Simulation summary

Formula	Space group	Case	Method	Remark	Result
Hf5In3	P4/mmm	(110) surface, 10.9 Å film	BEEF-vdW	-	density of electronic states g(E) within roughly 0.2 eV on either side of the Fermi level 1.034 states/eV per atom
Mg3Au2In	P4/mmm	(110) surface plane, 9.4 Å slab	GGA-PBEsol	-	work function 4.1 eV
Y5ScAs3Te3	Cm	-	r2SCAN meta-GGA	-	V/N 26 Å^3/atom
Sr2RhPt3Si4	P-4m2	neutral Pt vacancy (4-fold site), 30-atom cell	r2SCAN meta-GGA	-	average outward breathing displacement of the defect's nearest neighbours -0.065 Å; displacement d_max of the most displaced host atom 0.115 Å
V5Mo	C2/m	-	HISS	-	density of electronic states g(E) within roughly 0.2 eV on either side of the Fermi level 1.035 states/eV per atom
CsMnBiCl6	P312	(11-20) surface plane, 3.4 Å slab	HISS	-	total magnetic moment per atom 0.6 μ_B/atom
TaNiB	Cmcm	(001) surface, 4.6 Å film	WC	doubtful	work function 4.6 eV
Ti4CrCN4	C2/m	neutral N vacancy (next to 1 Cr and 5 Ti), 30-atom cell	BEEF-vdW	not the ground state	density of electronic states g(E) within roughly 0.4 eV on either side of the Fermi level 0.433 states/eV per atom; near-EF spin polarization 0.12 %; net magnetic moment of the simulation cell (spin only) 4.881 Bohr magnetons; maximum atom-resolved spin moment 2.009 Bohr magnetons